[rev-vdW-DF2] bond-breaking step CH3CH2OH* → CH3CH2O* + hydrogen adatom on molybdenum (110) with a preadsorbed C6H6 density of 1.7 nm⁻², 1.75 nm² cell (remark: this method missed its lab check on clean surfaces' barriers; the clean surface's cell may differ in width): energy of the transition state less that on the clean surface, both relative to the gas = 0.05 eV
[r²SCAN+rVV10//rev-vdW-DF2] H2O2* → 2 OH* on CO-precovered Ir(111) (7.8 CO/nm²), 1.03 nm² cell (remark: the same calculation in rev-vdW-DF2 missed its lab check on clean surfaces' barriers; the layer rearranges into a higher form than its reference, and a lower one may exist; it binds differently on the clean surface): energy of the transition state less that on the clean surface, both relative to the gas = 0.20 eV
[rev-vdW-DF2] reaction Ru(Me-amd)2(CO)2* → Ru(Me-amd)2(CO)* + CO* on Ru(0001) precovered with 10.1 H per nm², 1.59 nm² cell, Me-amd: N,N'-dimethylacetamidinate (remark: this method missed its lab check on clean surfaces' barriers; the search may have missed a lower arrangement of the layer; the clean surface was searched harder than the layer): energy of the transition state less that on the clean surface, both relative to the gas = 1.24 eV
[optB88-vdW//rev-vdW-DF2] the reaction Co(CH2CHCH2)(CO)3* → Co(CH2CHCH2)(CO)2* + CO* on Co/Si-terminated CoSi(100) precovered with 5.1 I per nm², 1.56 nm² cell (remark: the same calculation in rev-vdW-DF2 missed its lab check on clean surfaces' barriers; it binds differently on the clean surface; the clean surface's value is doubtful): energy of the transition state less that on the clean surface, both relative to the gas = 2.86 eV
[optB88-vdW//rev-vdW-DF2] reaction Ru(acac)2* → Ru(acac)* + acac* on Al-terminated RuAl(100) precovered with 7.4 Al per nm², 1.61 nm² cell, acac: acetylacetonate (remark: the same calculation in rev-vdW-DF2 missed its lab check on clean surfaces' barriers; the clean surface was searched harder than the layer; it binds differently on the clean surface; the clean surface's cell may differ in width): energy of the transition state less that on the clean surface, both relative to the gas = -0.46 eV
[RPBE//rev-vdW-DF2] dissociation of adsorbed Si2Cl6 into 2 SiCl3* on Si-terminated tetragonal MoSi2(112) precovered with 12.1 F atoms nm⁻², 1.24 nm² cell (remark: the surface itself rearranges; may include a further rebuilding of the surface; the clean surface's value is doubtful; only an estimate, as no saddle converged; it binds differently on the clean surface): energy of the transition state less that on the clean surface, both relative to the gas = 1.54 eV
[rev-vdW-DF2] the reaction CCCHCCC* → CCHCC* + C2* on Al/Ir-terminated IrAl(110) precovered with 15.6 Al per nm², 1.02 nm² cell (remark: this method missed its lab check on clean surfaces' barriers; the barrier may be too high, as the path starts above the reactants' lowest state): energy of the transition state less that on the clean surface, both relative to the gas = 0.59 eV
[optB88-vdW//rev-vdW-DF2] the reaction Ti(CH3)2Cp2* → Ti(CH3)2(Cp)* + (Cp)* on Si-terminated C54-TiSi2(111) precovered with 5.5 I per nm², 1.82 nm² cell (remark: the same calculation in rev-vdW-DF2 missed its lab check on clean surfaces' barriers; DFT didn't follow the whole path; it binds differently on the clean surface): energy of the transition state less that on the clean surface, both relative to the gas = 0.32 eV
[optB88-vdW//rev-vdW-DF2] reaction AlH3(N(CH3)3)* → AlH3* + N(CH3)3* on Al/Ni-terminated NiAl(110) precovered with 3.0 Me-amd per nm², 1.64 nm² cell, Me-amd: N,N'-dimethylacetamidinate (remark: the same calculation in rev-vdW-DF2 missed its lab check on clean surfaces' barriers; getting through the layer probably has a higher barrier; it binds differently on the clean surface; the clean surface's cell may differ in width; the clean surface's value is doubtful): energy of the transition state less that on the clean surface, both relative to the gas = 1.37 eV
[r²SCAN+rVV10//rev-vdW-DF2] reaction CoCp(CO)2* → CoCp(CO)* + CO* on Si-terminated CoSi2(111) precovered with 8.1 Cl per nm², 1.49 nm² cell (remark: the same calculation in rev-vdW-DF2 missed its lab check on clean surfaces' barriers; the surface itself rearranges; it binds differently on the clean surface): energy of the transition state less that on the clean surface, both relative to the gas = 1.34 eV
[RPBE//rev-vdW-DF2] the reaction Si3H8* → SiH3SiH2SiH2* + H* on Si-terminated NbSi2(10-12) precovered with 7.8 CH3O per nm², 1.53 nm² cell (remark: the barrier may be too high, as the path starts above the reactants' lowest state; the surface itself rearranges; the layer rearranges into a higher form than its reference, and a lower one may exist; it binds differently on the clean surface): energy of the transition state less that on the clean surface, both relative to the gas = 3.10 eV
[optB88-vdW//rev-vdW-DF2] the reaction (Cp)* → cyclo[CCHCHCHCH]* + H* on Si-terminated NiSi2(111) precovered with 15.6 Si per nm², 1.15 nm² cell (remark: the same calculation in rev-vdW-DF2 missed its lab check on clean surfaces' barriers; the barrier may be too high, as the path starts above the reactants' lowest state; the surface itself rearranges): energy of the transition state less that on the clean surface, both relative to the gas = 0.18 eV